Within ωB97M-V//ωB97X-D3(BJ), the gas-phase ionizing electron–TeO2Cl2 collision yielding Cl + TeO2Cl⁺ + 2e with the ion in a rearranged structure (remark: not checked against measurements) is found to have a thermodynamic energy threshold E_thr at 0 K of 11.62 eV.
Within r²SCAN-D4//ωB97X-D3(BJ), the gas-phase dissociative ionization e⁻ + AlBr3(SMe2) → AlBr3⁺ + Me2S + 2 e⁻ (remark: not checked against measurements) is found to have a thermodynamic energy threshold E_thr at 0 K of 11.51 eV.